Calculated properties

compound	case	theory	remark	result
amorphous form of InGaZnO4	O vacancy holding one H (charge 0; with one electron trapped on metals)	LAK on r2SCAN geometries	not checked against measurements; a learned potential made the glass; such forms are almost never the stable ones; most sites may ionize in a larger cell; some sites aren't minima in HSE06; some sites ionize in HSE06; some sites have a separate and much higher structure than the next lower charge's	standard deviation σ of the entire electron paramagnetic resonance spectrum due to indium, gallium and hydrogen hyperfine splittings, mean of 34 sites 324.6 mT; total In, Ga and H hyperfine broadening of the ESR signal (1σ), lowest of 34 sites 8.9 mT; standard deviation σ of the entire electron paramagnetic resonance spectrum due to indium, gallium and hydrogen hyperfine splittings, largest of 34 sites 824.8 mT; 1σ spread over 34 sites in the rms width of the full EPR spectrum due to In, Ga and H hyperfine splittings 244.8 mT
amorphous multicomponent oxide with In, Ga and Zn cations in a mole ratio of 1:3:6	O vacancy holding one H (charge 0; as H on metal; the missing O was bonded to 2 Ga and 2 Zn; nearest metals Zn at 2.0 Å, Zn at 2.1 Å, Ga at 2.1 Å, Ga at 2.3 Å and Zn at 3.1 Å)	r2SCAN	not checked against measurements; a learned potential made the glass; this form is never the stable one in HSE06	square root of the second central moment of the full EPR spectrum due to In, Ga and H hyperfine interactions 54.0 mT; rms EPR linewidth ΔB_rms (whole pattern, In, Ga and H hyperfine structure, top-contributing nucleus left out) 11.4 mT; spin PR (fraction of the ~150-atom supercell) 0.051
amorphous form of Ga2O3	O vacancy holding one H (charge 0; as H on metal; the missing O was bonded to 3 Ga; nearest metals Ga at 1.5 Å, Ga at 2.0 Å, Ga at 3.0 Å, Ga at 3.2 Å and Ga at 3.3 Å)	LAK on r2SCAN geometries	not checked against measurements; a learned potential made the glass; this form is never the stable one in HSE06	square root of the second central moment of the full EPR spectrum due to In, Ga and H hyperfine interactions 92.5 mT; rms EPR linewidth ΔB_rms (whole pattern, In, Ga and H hyperfine structure, top-contributing nucleus left out) 42.1 mT; spin PR (fraction of the ~180-atom supercell) 0.039
amorphous multicomponent oxide with In, Ga and Zn cations in a mole ratio of 10:1:1	O vacancy holding one H (charge 0; as H on metal; the missing O was bonded to 3 In and 1 Ga; nearest metals Ga at 1.8 Å, In at 2.3 Å, In at 2.5 Å, In at 2.8 Å and In at 3.5 Å)	r2SCAN	not checked against measurements; a learned potential made the glass; it may ionize in a larger cell; this form is never the stable one in HSE06	square root of the second central moment of the full EPR spectrum due to In, Ga and H hyperfine interactions 688.2 mT; rms EPR linewidth ΔB_rms (whole pattern, In, Ga and H hyperfine structure, top-contributing nucleus left out) 21.6 mT; spin PR (fraction of the ~180-atom supercell) 0.024